At the ωB97X-D3(BJ) level, an intermediate in the gas-phase ligand-exchange reaction CuI + BCl3 → CuCl + BCl2I (singlet, with both the reactant and the product bonds) shows a B-I distance (bond that the reaction forms) of 2.38 Å and a B-I Mayer bond order (bond that the reaction forms) of 0.75.